Computed values

Crystal & Symmetry & Method & Electron effective mass [m₀] \\
\hline
SrHgF4 & #123 & PBEsol & 0.49 \\